First-principles data

formula & space group & system & theory & remark & net magnetic moment μ [μB/atom] & measured \\
\hline
F₄Ni₃O₂ & Pmn2₁ & - & RPBE & not the ground state & 0.5 & - \\
BiFeO₆Pb₂ & P4/mmm & in the Pb₂FeNbO₆ lattice & LAK & - & 0.5 & - \\
F₂Ni & P4₂/mnm & in the MnF₂ lattice & HSE03 & - & 0.0 & - \\
beta-Fe2PO5 & I41/amd & +1% uniaxial strain along [110], other dimensions held & DFT-PBEsol & - & 0.0 & - \\
La2CuVO6 & P4/mmm & - & DFT-PBEsol & - & 0.1 & - \\
B₂CrZr₂ & P4/mbm & - & PW91 & not the ground state & 0.2 & - \\
NdS & Fm-3m & - & DFT (LDA) & - & 1.9 & - \\
orthorhombic FeGdO₃ & - & - & PBE+U & - & 0.0 & saturation moment per atom 0.0098 μB (orthoferrite, in a saturating field, weak ferromagnetic moment of canted antiferromagnet) \\